Simulation summary

Compound & Space group & Case & Functional & Density of states within about 0.2 eV of the Fermi level [states/eV per atom] & Energy relative to the unstrained cell [meV/atom] & Mean in-plane stress, positive in tension [GPa] \\
\hline
tetragonal ordered Zn$_{0.5}$Cd$_{0.5}$O & P4/mmm & +1.2% biaxial strain in the (100) plane & r2SCAN & 0.048 & 2.575 & 2.954 \\